Computed values

Formula; Space group; Functional; Remark; Highest Γ-point phonon frequency [cm^-1]
B3AlP3As; Pmm2; DFT-LDA; without LO-TO splitting; 753